Compound, Space group, System, Theory, Remark, Result
bare monoclinic HfO2(001), -, "C atom (in C2H3O; bonded to O and C, and to O of the surface) of reacted acetic acid (split into C2H3O (on Hf and O) and OH (on Hf)), coverage 0.95 per nm²", HSE06 ΔSCF on r2SCAN+rVV10 geometries, "its lab check passed, but had no case like this; the surface is metastable, as it has a lower form; other products may be lower; less sure, as electrons probably drifted into a level that the hole pulls down", "C 1s binding energy (referenced to the vacuum level of the adsorbate-free surface, calibrated to one measured line) 295.30 eV"
α-quartz SiO2, P3221, "B on Si's site next to C on O's site, charge +1, atom: O with 1 C at 1.28 Å and 1 Si at 1.76 Å, 1.3 Å from the defect", r2SCAN ΔSCF, "such values missed their lab check; less sure, as charge may have moved towards the hole", change in oxygen 1s binding energy from its perfect-crystal value 3.17 eV; final-state term of the O 1s CLS (referenced to the defect-free bulk) -0.75 eV
clean Ir(111) surface, -, "surface Ir atom (bonded to 9 Ir, and to Ge of the adsorbate; 0.1 Å above the adsorbate-free surface's top heavy atom) beside reacted GeCl4 (split into Cl3Ge (on Ir) and Cl (on Ir)), surface coverage 0.98 nm⁻²", RPBE ΔSCF on r2SCAN+rVV10 geometries, "its lab check passed, but had no case like this; other products may be lower", iridium 4f7/2 electron binding energy below the Fermi level after calibration against a single experimental peak 60.62 eV; ΔE_B(Ir 4f7/2) relative to the substrate line -0.19 eV
S interstitial inside the layer of free-standing monolayer 2H-MoS2, -, -, r2SCAN+rVV10, the same atoms are lower as another defect; such values missed their lab check, (2+/1+) defect level above the top of the valence band -0.22 eV; (2+/1+) defect level below the bottom of the conduction band 1.99 eV; vacuum-referenced (+2/+1) charge transition level -6.38 eV; (1+/0) defect level above the top of the valence band 0.42 eV; donor ionization energy (1+/0) 1.34 eV; vacuum-referenced (+1/0) charge transition level -5.74 eV
clean Ge(001) 2×1, -, "reaction SiH2Cl2(g) → SiHCl2* + H* (dissociative adsorption; SiHCl2 goes to the Sn atom and H to the Ge atom) at neighbouring atoms of two dimers in one row (bare Ge and bare Sn), 2.56 nm² simulation cell", r2SCAN+rVV10, -, "ZPE shift of the forward reaction barrier, from the adsorbed state -0.05 eV; ZPE contribution to the saddle-point energy relative to the separated reactants -0.05 eV; ZPE correction to the adsorption energy of the unreacted adsorbed state 0.00 eV; zero-point vibrational energy (ZPVE) correction to the reaction energy of the product relative to the separated reactants -0.01 eV"
NbHCp adsorbed on Si-terminated NbSi2(10-12), -, -, rev-vdW-DF2, -, q_Bader(ads) 0.41 e; work function change upon adsorption at one adsorbate per 1.53 nm² -0.70 eV; highest-frequency harmonic mode of the adsorbate 3161 1/cm
"(Ca, Ti)-codoped w-AlN with Ca on 4.17% and Ti on 4.17% of cation sites", -, "σ = 0, Al44Ca2Ti2N48 SQS (one configuration), lowest path found for P reversal of 48 f.u., no constraint on the path", PBEsol, not checked against measurements, barrier height for polarization switching 78.6 meV per formula unit
a-InZnO (In:Zn = 2:1), -, "In atom (bonded to 6 O; 3.80 Å from the defect) at an O vacancy holding one H (charge +1; as H on metal; the missing O was bonded to 3 In; nearest metals In at 2.0 Å, In at 2.1 Å, In at 2.8 Å, In at 3.3 Å and In at 3.7 Å)", LAK on r2SCAN geometries, "such values missed their lab check, which had only other elements; a learned potential made the glass", C_Q(¹¹⁵In) -290 MHz
a-InGaZnO4 at a low density of 4.75 g/cm³, -, "O atom (bonded to 3 In; 3.45 Å from the defect) at interstitial H (charge -1; as H on metal; nearest metals Ga at 1.6 Å, In at 2.2 Å, Zn at 3.5 Å, Zn at 3.8 Å and In at 4.0 Å)", LAK on r2SCAN geometries, such values missed their lab check; a learned potential made the glass; usually not the lowest form at this charge, nuclear quadrupole coupling constant C_Q of ¹⁷O 3.49 MHz
"gas-phase electron–CHF2CF2 collision process yielding the C2HF3⁺ fragment ion, a neutral F atom and 2 free electrons", -, "parent molecule: 1,1,2,2-tetrafluoroethyl radical", B2GP-PLYP-D3(BJ)//ωB97X-D3(BJ), not checked against measurements, thermodynamic energy threshold E_thr at 0 K 12.43 eV
clean Mo(110) surface, -, "reaction MoO2Cl2 → MoO2Cl* + Cl* at a full inhibitor layer of aniline (bound by aniline → C6H6N* + ½ H2; 2.6 per nm²), less one molecule per cell,, 1.54 nm² periodic slab model", r2SCAN+rVV10, not checked against measurements, "transition-state level, with the zero of energy at the separated reactants -5.55 eV; activation energy from the adsorbed state 0.11 eV; reaction energy from the separated reactants to the adsorbed products -5.62 eV"
one Ta atom on defect-free freestanding single-layer 1H-MoTe2, -, -, HSE06+rVV10 on r2SCAN+rVV10 geometries, not checked against measurements; the top is a crossing of two electronic states; assumes that the spin changes freely, energy barrier for passing through the monolayer from its lowest-energy site 4.98 eV